Simulation summary

| compound | symmetry | functional | result |
|---|---|---|---|
| CuCrO4 | Cmcm | r2SCAN+U | mean free path at which the normalized cumulative κph reaches 0.5 at 300 K in r²SCAN+U BTE calculations 18.0 nm; relative weight of four-phonon processes in the scattering of heat-conducting phonons at 300 K (r2SCAN+U Boltzmann transport) 18.0 % |
| Na3NiO3 | P-1 | r2SCAN+U | mean free path at which the normalized cumulative κph reaches 0.5 at 300 K in r²SCAN+U BTE calculations 14.4 nm; relative weight of four-phonon processes in the scattering of heat-conducting phonons at 300 K (r2SCAN+U Boltzmann transport) 11.7 % |
| Zn2Al3CrO8 | R-3m | r2SCAN+U | mean free path at which the normalized cumulative κph reaches 0.5 at 300 K in r²SCAN+U BTE calculations 131.9 nm; relative weight of four-phonon processes in the scattering of heat-conducting phonons at 300 K (r2SCAN+U Boltzmann transport) 2.7 % |
| MoCu6O8 | #148 | r2SCAN+U | mean free path at which the normalized cumulative κph reaches 0.5 at 300 K in r²SCAN+U BTE calculations 140.7 nm; relative weight of four-phonon processes in the scattering of heat-conducting phonons at 300 K (r2SCAN+U Boltzmann transport) 4.1 %; gain in phonon thermal conductivity at 300 K with a single isotope per element (r2SCAN with a Hubbard U) 1.72 % |